Calculated properties

HSE06 ΔSCF on r2SCAN geometries run on zinc-blende ZnSe (F-43m), In on Zn's site next to a vacancy of Se, charge +1, atom: Se with 3 Zn at 2.43 to 2.47 Å and 1 In at 2.84 Å, 2.8 Å from the defect (remark: such values missed their lab check, which had only other elements) finished: Se 3d XPS chemical shift relative to the defect-free host = 0.05 eV
HSE06 + one-dimensional multiphonon theory run on ordered Hf0.5Zr0.5O2 (#7), Ta(Hf)-H(i) pair, total magnetic moment 0 μB for q = -2 and 1 μB for q = -3 (remark: such values missed their lab check badly, and real capture can be far faster) finished: electron trapping cross-section at 300 K, direct multiphonon mechanism, trap charge -2 before capture = 7.2e-19 cm², electron trapping cross-section at 150 K, direct multiphonon mechanism, trap charge -2 before capture = 6.9e-20 cm², electron trapping cross-section at 450 K, direct multiphonon mechanism, trap charge -2 before capture = 2.1e-18 cm², direct multiphonon electron capture coefficient at 300 K for the defect in charge state -2 = 6.2e-12 cm³/s, apparent activation energy for thermally activated electron capture, from σn(T) near 300 K, capture at charge -2 = 0.07 eV
HSE run on interstitial O near the a-ZrO2/a-Al2O3 interface, 5.1 Å inside a-Al2O3 from interface 2, coordinated by 2 O (q = +2) or 3 Al (q = -2) (remark: one site in one model; the defect moves or rebonds away from this site; not converged with the cell's size; this method missed its lab check) finished: defect effective U parameter centered on charge state -1 = -0.61 eV
PBEsol ΔSCF on HSE06 geometries run on SiO2-on-silicon system with (110) substrate orientation, O atom (bonded to 1 Si at 1.60 Å and 1 Sb at 1.94 Å with an angle of 149°; bonded to the added Sb; 1.9 Å into the amorphous SiO2 from the interface) at a Si dangling bond (backed by two O and one Si) with Sb in place of the Si (charge 0; 1.7 Å into the amorphous SiO2 from the interface) in a stack (remark: atoms' shifts narrowly missed their lab check; one small model of the interface) finished: XPS binding-energy shift of O 1s from the same atom's defect-free value = -0.92 eV, O 1s binding-energy shift excluding final-state screening, vs. the same atom with no defect = -0.36 eV, screening part of the defect-induced O 1s core-level shift (same atom, with vs. without the defect) = -0.56 eV
DD-PBE0 on r2SCAN geometries run on interstitial Sn in organosilicate glass (SiCOH) with a methyl-to-Si ratio of 1, charge state +1, EF at midgap, averaged over the lowest-energy site of each cell (remark: not checked against measurements; the glass is a bond-switching model) finished: incorporation energy relative to an isolated Sn atom = -0.51 eV
r2SCAN ΔSCF run on amorphous Ga-Zn oxide (Ga:Zn = 5:1), O atom (neighbours Ga at 1.87 Å (which has 4 O), Ga at 1.95 Å (5 O), Ga at 1.98 Å (4 O); 2.55 Å from the defect) at an O vacancy holding one H (charge -1; as H on metal; the missing O was bonded to 3 Ga; nearest metals Ga at 1.6 Å, Ga at 1.7 Å, Ga at 2.2 Å, Ga at 3.2 Å and Ga at 3.3 Å) (remark: not checked against measurements; a learned potential made the glass; metals trap two of the electrons; without the cell's charged background, about 0.2 eV higher per unit of positive charge) finished: ΔBE(O 1s) relative to the O mean in the defect-free film = -0.27 eV
GGA-PBEsol run on Nb (Im-3m), In migration by the vacancy mechanism, path: the lowest for long-range travel, on Nb's site, paired with a vacancy of Nb (remark: this method makes the host too soft in shear; a rival form or path lies close; this method missed its lab check) finished: strain derivative of the migration barrier for biaxial strain in the (110) plane (tensile positive), minimum over orientations = -78 meV/%, rate of change of the diffusion barrier with equibiaxial tensile strain in the (110) plane, highest value over orientations = 47 meV/%, min. dE_m/dε over orientations (uniaxial stress ∥ [100], tensile ε > 0) = -16 meV/%, highest change in migration barrier per unit tensile strain over all orientations, uniaxial stress along [100] = 8 meV/%
HSE run on Cu2O (#224), N(i), most stable configuration on the diffusion path (remark: a rival form or path lies close; the supercell may bias an open shell's anisotropy; not checked against measurements) finished: lowest principal elastic dipole moment at charge +1 and EF = Ev (positive sign: defect expands the lattice) = 1.2 eV, second-largest principal value of the elastic dipole tensor Pij at q = +1 with the Fermi level at the valence band edge (positive sign for expansion) = 1.9 eV, maximum principal elastic dipole, charge +1, EF − E_VBM = 0 (positive for expansion) = 4.1 eV
DD-RSH-CAM run on Mg3CdTe4 (P-43m), Ag on Cd's site, an ordered alloy (remark: a charge may not be stable; a lower state may be missing; this method missed its lab check on levels) finished: emission bandwidth at 300 K for electron capture by a center of charge 0 = 0.29 eV
r2SCAN+rVV10//rev-vdW-DF2 run on cyclo[CCHCHCHCH]/ScSi(010), Sc/Si termination, axes c < a < b (remark: the same calculation in rev-vdW-DF2 missed its lab check) finished: reaction energy of formation from gaseous CH4 and gaseous H2 = 5.50 eV
HSE06-D3(BJ)//r2SCAN+rVV10 run on sixfold-coordinated site on the α-AlF3 (01-12) surface, reaction Al* + 3 F* + DME(g) → Al vacancy + AlF3(DME)(g) (DME = 1,2-dimethoxyethane) at a top Al atom (originally bonded to 6 F), 1.92 nm² surface cell (remark: not checked against measurements) finished: overall ΔE per removed atom = 3.73 eV
PBEsol on r2SCAN+rVV10 geometries run on shorted metal-ferroelectric-metal structure of Pca2_1 Hf0.5Zr0.5O2(001) with N-terminated TiN(111) as top and bottom electrodes, 8 cation planes thick, ordered alloy, rock-salt TiN strained to fit the film, abrupt single-domain model, polarization counted from cubic fluorite, with 1/2 O added and 1/2 H added for each outermost cation at its top interface, polarized toward the top interface (remark: not checked against measurements; an electrode reconstructed) finished: out-of-plane internal field E_int in the film (positive if parallel to the polarization) = 1.4 MV/cm
ωB97M-V/SMD//B3LYP-D4 run on aqueous cleavage of the Si-C bond of Si(OH)2F-CH2SiH3 (a cluster model of SiC or SiCO) by HF with H3O⁺, 3 additional explicit water molecules, 1 M preassociated etchant, alternative associative pathway, not the lowest path found (remark: this method missed its lab check) finished: largest free energy barrier at 25 °C measured from the reactants or any preceding minimum = 152.2 kJ/mol
r2SCAN+rVV10 run on supported Co cluster of 4 atoms on α-SiO2(101) (cristobalite) with 4.9 single SiOH/nm², lowest-energy isomer identified, without surface reaction (remark: this method missed its lab check; may include a change of the surface itself; rests on an intact structure that is metastable against reacting with the surface) finished: energy required to detach a single atom from the cluster onto the bare surface as an isolated adatom = 2.43 eV
r2SCAN on r2SCAN+rVV10 geometries run on aminated (001)-oriented monoclinic HfO2 with surface densities of 3.8 nm⁻² for bridging NH2 and 3.8 nm⁻² for bridging OH, intact adsorbed SiF4, adsorbate coverage of 0.95 per nm² (remark: the surface is metastable, as it has a lower form) finished: change in the vacuum energy level from the adsorbate-free to the adsorbate-covered surface = 1.28 eV
r2SCAN on HSE06 geometries run on baddeleyite (ZrO2), Al(Zr)-La(Zr) pair, charge -1, spin 1/2, about C1 symmetry, nucleus: Zr with 7 O at 2.02 to 2.34 Å, 3.62 Å from the atom with the most spin (remark: this charge is never the stable one; the isotropic part lacks core polarization; in a test radical the isotropic part was over 25% off the all-electron value) finished: ⁹¹Zr anisotropic hyperfine coupling constant b (A∥ = a + 2b) = -0.94 MHz